First-principles data

We ran r²SCAN on the (11-20) facet of hafnium tantalum niobium carbide (HfTaNbC3) (P3m1) (9.5 Å slab) (remark: doubtful: it includes the strain energy of another functional's geometry) and found that its surface energy γ is 3.55 J/m^2.

We ran PET-OMAD-S (machine-learned potential) on the (100) facet of scandium vanadium boride (ScVB2) (Pmn21) (9.2 Å slab) and found that its surface energy γ is 2.73 J/m^2.